First-principles data

Q: What does OFR2 give for BaScP (space group P4/nmm)?
A: The average DOS within approximately ±0.4 eV of the Fermi level is 0.951 states/eV per atom.